Calculated properties

crystal & symmetry & case & functional & result \\
\hline
LaRuIrAsSi & #99 & 2 + 2 superlattice & r2SCAN meta-GGA & D$_{calc}$ 9.795 g/cm^3; average nearest-neighbor distance 2.567 Å; a 4.183 Å; unit cell dimension c 20.74 Å; avg. distance from Ir to its 4 NNs 2.477 Å; avg. distance from Ru to its 4 NNs 2.396 Å \\
Ag$_4$Au$_2$InSn & #156 & 2 + 2 superlattice & PBEsol+D3(BJ) & average DOS within approximately ±0.4 eV of the Fermi level 0.321 states/eV per atom \\